Simulation summary

compound	symmetry	method	remark	formation energy [eV atom⁻¹]
Ti2WCu	P4/mmm, no. 123	WC	doubtful: it includes the strain energy of another functional's geometry	-0.09